DFT results

the gas-phase dissociative electron attachment e⁻ + SiH2MeCl → SiH2Cl⁻ + CH3 | r2SCAN-D4//ωB97X-D3(BJ) (remark: not checked against measurements) | thermodynamic threshold (T = 0 K) 1.88 eV
amorphous InGaZnO4 cooled from the melt at 270 K/ps, metal with a share of the trapped electrons at an O vacancy holding one H (charge -1; with two electrons trapped on metals) | HSE06 on r2SCAN geometries (remark: such values missed their lab check; a learned potential made the glass; most sites may ionize in a larger cell; most sites include a lasting rearrangement of the glass; most sites are probably less stable than at charge +1) | ⁶⁷Zn nuclear quadrupole coupling constant C_Q (mean absolute value, 9 sites with Zn in that position) 24.1 MHz | smallest magnitude of C_Q = e²qQ/h for ⁶⁷Zn among 9 sites where the species is Zn 15.0 MHz | highest absolute value of C_Q(⁶⁷Zn) across 9 Zn-occupied sites 44.3 MHz | 1σ width of the distribution of zinc-67 quadrupolar coupling (C_Q) magnitudes over 9 Zn sites 10.2 MHz
interstitial C near the interface of SiO2 on the polar faces of 4H-SiC, 3.3 Å into the amorphous SiO2 from interface 1, the Si face, (0001), of 4H-SiC against SiO2, bonded to 1 O + 1 Si at charge +2, bonded to 1 O + 2 Si at charge -2 | HSE (remark: one site in one model; includes a wider rearrangement of the stack; this method missed its lab check; includes rebonding) | ε_vert(+2 → +1) − E_VBM of 4H-SiC 2.75 eV | E_rel (q: +2 → +1, after the vertical transition) 2.46 eV | offset ΔQ of the potential energy minima in the configuration coordinate diagram, +2/+1 18.1 amu^½ Å
bare ruthenium(0001), tetrakis(tert-butoxo)hafnium adsorbed on a full inhibitor layer of acetylacetone (enol) (bound by Hacac → C5H7O2* + ½ H2; 2.5 per nm²), less one molecule per cell,, 1.57 nm² supercell | r2SCAN+rVV10 (remark: not checked against measurements) | energy of molecular adsorption, with negative values meaning bound -1.29 eV
the first intermediate in the aqueous cleavage of the Si-N bond of Si(NHSiH3)2F-NHSiH3 (a cluster model of silicon nitride) by two HF, 3 further explicit waters, etchant at 1 mol/L, its parts already together, associative path; at this point: adduct | ωB97M-V/SMD//B3LYP-D4 | Si–N(leaving group) Wiberg bond index 0.79 | q_IAO(central Si) 1.84 e | charge of the departing N atom in the intrinsic atomic orbital basis -1.18 e
amorphous phase of In-Ga-Zn-O with 5:1:6 cation stoichiometry, Zn atom (neighbours O at 2.00, 2.00, 2.02, 2.05 and 2.44 Å; nearest metal Zn at 2.90 Å; 2.25 Å from the defect) at an O vacancy (charge +2; the missing O was bonded to 2 In and 2 Zn; nearest metals Zn at 2.3 Å, In at 2.4 Å, Zn at 2.5 Å, In at 2.6 Å and Zn at 3.0 Å) | HSE06 on r2SCAN geometries (remark: such values missed their lab check; a learned potential made the glass; the sign means little, as η is near 1) | QCC C_Q for Zn-67 -17.1 MHz | ηQ 0.87
baddeleyite-type HfO2, F replacing O, O_3c site, defect charge +1, N_def = 1×10²⁰ cm⁻³, scattering by carriers omitted, directional average | HSE06 (partly with r2SCAN force constants) + T-matrix and Boltzmann transport (remark: the same calculation in r2SCAN missed its lab check on dopants that give free carriers; the host's anharmonic force constants fit less well than usual) | lattice thermal conductivity at 300 K with defect scattering from the mass difference only 13.0 W/m-K
amorphous In-Ga-Zn oxide (In:Ga:Zn = 1:1:4), O atom (bonded to 1 In, 1 Ga and 2 Zn; 2.87 Å from the defect) at an O vacancy (charge 0; the missing O was bonded to 1 In, 1 Ga and 1 Zn; nearest metals In at 1.1 Å, Zn at 1.8 Å, Ga at 2.9 Å, Zn at 3.1 Å and Zn at 3.3 Å) | HSE06 on r2SCAN geometries (remark: such values missed their lab check; a learned potential made the glass) | C_Q(¹⁷O) 3.51 MHz
dissociative attachment of a free electron to AsBr3 (gas phase, products AsBr2⁻ and Br) | r2SCAN-D4//ωB97X-D3(BJ) (remark: not checked against measurements; a ground state's spin is unsure) | thermodynamic threshold (T = 0 K) 0.85 eV
the reaction Mo((CH3)3CN)2Cl2(g) + 5 HCOOH(g) → Mo(s) + 2 CH3CN(g) + 9 HCHO(g) + 2 HCl(g) + H2O(g) | r2SCAN+rVV10//rev-vdW-DF2 (remark: this method missed its lab check, putting depositions too far uphill) | ΔEel for the reaction 13.67 eV | reaction free energy ΔG(T = 200 °C, pi = 1 bar for each gas) 6.58 eV | reaction free energy ΔG(T = 300 °C, pi = 1 bar for each gas) 5.34 eV | reaction free energy ΔG(T = 400 °C, pi = 1 bar for each gas) 4.10 eV
gaseous Sn(NHMe)4, name: tetrakis(methylamido)tin | ωB97X-D3(BJ) | Sn–N distance (center to ligand) 2.009 Å | minimum bond angle θ(N–Sn–N) 103 ° | θ_max(N–Sn–N) 123 °
gas-phase reaction GeCl3I → GeCl2I + Cl | ωB97M-V//PBE0-D3(BJ) | bond dissociation enthalpy at 298 K 356.0 kJ mol⁻¹ | free energy change ΔG for the reaction at 298 K, 1 bar 311 kJ mol⁻¹ | free energy change ΔG for the reaction at 500 K, 1 bar 280 kJ mol⁻¹ | free energy change ΔG for the reaction at 700 K, 1 bar 250 kJ mol⁻¹
amorphous SiO2 with 4.1 OH per nm², S atom (in a molecule with no bond to the surface; bonded to H and C; accepting 2 H bonds from O) of intact adsorbed BuSH, coverage 0.69 per nm² | r2SCAN+rVV10 (remark: one small patch, and a learned potential made the glass; the surface is metastable, as it has a lower form) | bond distance R(S–H) 1.34 Å | bond distance R(S–C) 1.82 Å | shortest H-bond length H···A (accepted from O) 2.18 Å | z − z(top heavy atom of the adsorbate-free surface) 0.9 Å
bare tungsten(110), reaction phenol → C6H5O* + H* (by C-H scission), 1.13 nm² supercell | r2SCAN+rVV10 (remark: not checked against measurements) | ΔE, separated reactants → adsorbed products -3.26 eV
pristine TiN(100), reaction benzotriazole → C6H4N3* + H* (by N-H scission, with the H going to the surface's N), 1.16 nm² supercell | optB88-vdW//r2SCAN+rVV10 (remark: r2SCAN+rVV10 missed its lab check on barriers) | activation energy from the adsorbed state 0.56 eV | saddle-point energy relative to the isolated reactants -0.97 eV
In1 N1, Ge replacing In, q = +1, defect density 1×10²⁰ cm⁻³, without phonon-carrier scattering, orientational average | PBEsol (partly with r2SCAN force constants) + T-matrix and Boltzmann transport (remark: the same calculation in r2SCAN missed its lab check on dopants that give free carriers; the defect's scattering is probably a little low; the host's gap nearly or wholly closes in this functional) | κ_lat(200 K) 102 W/m-K | κ_lat(400 K) 50.5 W/m-K | κ_lat(600 K) 33.7 W/m-K
step cyclo[C(CH)CCCHCH]_ads → CHCCHCHCC_ads on the IrSi(011) slab terminated by Si (bulk cell axes b < a < c) | r2SCAN+rVV10//rev-vdW-DF2 (remark: not checked against measurements) | energy of reaction with all species adsorbed separately 1.10 eV
(0001) face of beta-Si3N4 carrying 6.0 NH2 sites and 6.0 NH sites per nm², band of the rock of NH2 bonded to Si (the higher in wavenumber of 2 such; one mode per cell) at the reacting site after the step N-H* + SiMe3(NMe2) → N-SiMe2(NMe2)* + CH4, cell area 1.5 nm² | GGA-PBEsol (remark: not checked against measurements; the product may have lower forms) | IR intensity per cell with the field normal to the surface 12 km/mol
second intermediate in the aqueous cleavage of the Si-O bond of Si(OH)3-OAl(OH)3⁻ (a cluster model of a silicate of Al) by water (helped by H3PO4), 3 further explicit waters, etchant at 1 mol/L, associative path; at this point: adduct | ωB97M-V/SMD//B3LYP-D4 | Si–O(leaving group) Wiberg bond index 0.42 | q_IAO(central Si) 1.88 e | charge of the departing O atom in the intrinsic atomic orbital basis -0.88 e
gaseous TiF2Cl, name: chlorodifluorotitanium | ωB97X-D3(BJ) | zero-point energy 0.145 eV
Al0.75Sc0.25N (wurtzite), O content 6.25% of anion sites, compensating cation vacancies 2.08% of cation sites, (0001) film, +3% epitaxial strain, one Al35Sc12N45O3 SQS supercell | r²SCAN (remark: the same calculation in r2SCAN+rVV10 missed its lab check) | kt2 (electromechanical coupling) 27.0 %
a-In-Zn-O (cation ratio In:Zn = 1:3), In atom (with a share of the trapped electrons; neighbours O at 2.20, 2.21, 2.23, 2.26 and 2.39 Å; nearest metal Zn at 2.88 Å; 1.75 Å from the defect) at an O vacancy (charge 0; the missing O was bonded to 2 In and 2 Zn; nearest metals In at 1.7 Å, Zn at 2.3 Å, In at 2.5 Å, Zn at 2.6 Å and Zn at 3.1 Å) | HSE06 on r2SCAN geometries (remark: such values missed their lab check, which had only other elements; a learned potential made the glass; it may ionize in a larger cell; includes a lasting rearrangement of the glass) | ¹¹⁵In quadrupole coupling C_Q (eQV_zz/h) 199 MHz | ηQ 0.72
alpha-Ga2O3 (R-3c), Si replacing O | DD-RSH-CAM (remark: the host's gap may be too wide) | E(+4/+2) - E_VBM 4.63 eV | E_CBM - E(+4/+2) 1.27 eV
e + RuO2H → H + RuO2+ + 2e (dissociative ionization, gas phase) | r2SCAN-D4//ωB97X-D3(BJ) (remark: not checked against measurements) | thermodynamic threshold (T = 0 K) 12.61 eV
Si, C–H complex (C_Si–H_i), lowest formation energy configuration for each q | r²SCAN | relaxation volume in charge state 0 -10.4 Å³ | biaxial strain coefficient of the formation energy, (001) plane, tensile strain positive, charge state q = 0 79 meV/% | minimum ∂E_form/∂ε over orientations, uniaxial tension along [110] with lateral relaxation, charge state 0 -18 meV/% | rate of change of the formation energy with uniaxial-stress tensile strain along [110], q = 0, highest value over orientations 92 meV/%
Si4O5N2 on Si(001), Si dangling bond (backed by three Si, a model of the Pb1 centre) with added OH near the interface, 1.1 Å into the Si from interface 2 | HISS (remark: one site in one model; the site was built around H, so may be tight; a lower structure may be missing; not checked against measurements) | passivation reaction energy (negative if exothermic) exchanging atoms with O2 molecules and H2 molecules (Fermi level at mid-gap of Si) -3.97 eV | energy change on passivation by H2O, giving off 1/2 H2, with the Fermi level at the centre of the silicon band gap (negative if energy is released) -1.21 eV
bare (010) surface of NiSi (space group Pnma, b < a and b < c), Cl atom (bonded to Zr, and to Si of the surface) of intact adsorbed ZrCl4, areal coverage of 0.89 per square nanometer | PBEsol ΔSCF on r2SCAN+rVV10 geometries (remark: its lab check passed, but had no case like this; the thin slab distorts; the surface is metastable, as it has a lower form; a bond of the surface opens) | chlorine 2p3/2 electron binding energy below the Fermi level after calibration against a single experimental peak 199.28 eV
a-In-Ga-O (cation ratio In:Ga = 2:1), O atom (neighbours In at 2.09 Å (which has 3 O), In at 2.12 Å (6 O), In at 2.14 Å (5 O); 2.69 Å from the defect) at an O vacancy (charge +1; the missing O was bonded to 3 In; nearest metals In at 1.9 Å, In at 2.1 Å, In at 2.3 Å, In at 3.4 Å and In at 3.4 Å) | LAK on r2SCAN geometries (remark: a learned potential made the glass; this form is never the stable one in HSE06) | local s spin magnetization inside the PAW sphere 0.006 electrons | atomic p spin population (PAW sphere) 0.052 electrons
surface reaction Rh(CH2CHCH2)3(ads) + H(ads) → Rh(CH2CHCH2)2(ads) + CH3CHCH2(ads) on Rh(111) bearing 5.1 preadsorbed H per nm², surface cell area 1.57 nm² | harmonic transition-state theory on rev-vdW-DF2 (remark: this method missed its lab check on clean surfaces' barriers; a lower path, on which other bonds change too, may exist; only an estimate, as no saddle converged; may be too fast, as any rise to the separated fragments isn't counted) | lg(kf/s⁻¹) at 200 °C, site-normalised, unit coverages 7.6 | lg(kf/s⁻¹) at 300 °C, site-normalised, unit coverages 8.5 | lg(kf/s⁻¹) at 400 °C, site-normalised, unit coverages 9.2
gaseous AsO2⁻, singlet, anion of: arsenic dioxide | ωB97X-D3(BJ) | harmonic vibrational wavenumber (mode 1 of 3, in increasing order) 358 cm-1 | harmonic vibrational wavenumber (mode 2 of 3, in increasing order) 933 cm-1 | harmonic vibrational wavenumber (mode 3 of 3, in increasing order) 940 cm-1
an extra Al atom in amorphous LaAlO3, charge +1, Fermi level at mid-gap, mean over cells' lowest sites | r2SCAN+rVV10 on r2SCAN geometries (remark: not checked against measurements; a learned potential made the glass) | incorporation energy with respect to bulk Al -0.60 eV | solution energy relative to a free Al atom -4.33 eV
single Ru vacancy at the mixed Al/Ru-terminated Ru2Al3(112) surface (Os2Al3 type), without reconstruction, thermodynamically most stable termination | PBEsol + transition-state theory with r2SCAN vibrations (remark: the same calculation in r2SCAN missed its lab check on pure metals' adatoms; a lower path may exist; this ideal face wouldn't be stable in equilibrium; uses lower magnetic states in which it wasn't relaxed) | log10 of the in-plane defect diffusivity perpendicular to [-110] in cm²/s at 300 °C -34.4